First-principles data

ZnBeGe2N4 in I-4 | DD-r²SCANH with spin-orbit coupling | offset of the lowest direct gap above the band gap computed with DD-r²SCANH: 0.00 eV
CrWO4 in Cmmm | DFT (r2SCAN) | bulk modulus B: 246 GPa